Computed values

transition-state theory on optB88-vdW//r2SCAN+rVV10 gives methanesulfonic acid adsorbed on amorphous SiO2 with 4.1 OH per nm² (1.45 nm² cell) (remark: not checked against measurements; one patch of a glass that a learned potential made; the slab has a lower form) an Arrhenius activation energy for molecular desorption (250 °C) of 1.27 eV, a lg(k_des/s⁻¹), molecular desorption, T = 150 °C of 3.1, a lg(k_des/s⁻¹), molecular desorption, T = 250 °C of 6.0, a lg(k_des/s⁻¹), molecular desorption, T = 350 °C of 8.0 and a lg(k_des/s⁻¹), molecular desorption, T = 450 °C of 9.3. transition-state theory on ωB97M-V//r2SCAN+rVV10 gives Mo(CO)6 adsorbed on a full inhibitor layer of methanesulfonic acid (bound by MeSO3H + NH2* → CH3SO3* + NH3; 3.4 per nm²), less one molecule per cell, on NH2/NH-terminated amorphous Si3N4 (4.3 NH2/nm², 4.3 NH/nm²) (1.16 nm² of surface per supercell) (remark: not checked against measurements; one patch of a glass that a learned potential made; the slab has a lower form; with estimated vibrations) an Arrhenius activation energy for molecular desorption (250 °C) of 0.64 eV, a lg(k_des/s⁻¹), molecular desorption, T = 150 °C of 8.7, a lg(k_des/s⁻¹), molecular desorption, T = 250 °C of 10.2 and a lg(k_des/s⁻¹), molecular desorption, T = 350 °C of 11.2. transition-state theory on optB88-vdW//r2SCAN+rVV10 predicts that HfCl4 adsorbed on a full inhibitor layer of trimethoxy(propyl)silane (bound by Si(nPr)(OMe)3 → SiC5H13O2* + CH2O* + ½ H2; 2.0 per nm²), less one molecule per cell, on bare W(110) (1.48 nm² cell) (remark: not checked against measurements; the reference layer relaxed to a lower form; with estimated vibrations) has an Arrhenius activation energy for molecular desorption (250 °C) of 2.33 eV, a lg(k_des/s⁻¹), molecular desorption, T = 150 °C of -9.4, a lg(k_des/s⁻¹), molecular desorption, T = 250 °C of -4.1 and a lg(k_des/s⁻¹), molecular desorption, T = 350 °C of -0.5. transition-state theory on r2SCAN+rVV10 gives HfCl4 adsorbed on a full inhibitor layer of diethyl disulfide (bound by Et2S2 → 2 C2H5S*; 2.5 per nm²), less one molecule per cell, on bare Ru(0001) (1.57 nm² cell) (remark: not checked against measurements; with estimated vibrations) an Arrhenius activation energy for molecular desorption (250 °C) of 3.06 eV, a log10 of the pre-exponential factor for molecular desorption in s⁻¹ at 250 °C of 17.6, a lg(k_des/s⁻¹), molecular desorption, T = 150 °C of -18.9, a lg(k_des/s⁻¹), molecular desorption, T = 250 °C of -11.9 and a lg(k_des/s⁻¹), molecular desorption, T = 350 °C of -7.2. transition-state theory on HSE06-D3(BJ)//r2SCAN+rVV10 predicts that MoF6 adsorbed on a full inhibitor layer of acetic acid (bound by AcOH + OH* → C2H3O2* + H2O; 5.4 per nm²), less one molecule per cell, on amorphous Al2O3 surface bearing 7.2 OH groups per nm² (1.11 nm² of surface per supercell) (remark: not checked against measurements; one patch of a glass that a learned potential made; the reference layer relaxed to a lower form; the slab has a lower form; with estimated vibrations) has an Arrhenius activation energy for molecular desorption (400 °C) of 0.39 eV, a lg(k_des/s⁻¹), molecular desorption, T = 250 °C of 11.5, a lg(k_des/s⁻¹), molecular desorption, T = 400 °C of 12.4 and a lg(k_des/s⁻¹), molecular desorption, T = 550 °C of 12.9.